Simulation summary

Hf2ZrS2Te2Se2 (C2/m)
functional: DFT-LDA
remark: doubtful: it includes the strain energy of another functional's geometry
energy relative to the composition-weighted average of Hf2ZrS2Se4 and Hf2ZrS2Te4 in their C2/m forms: -1.322 meV atom⁻¹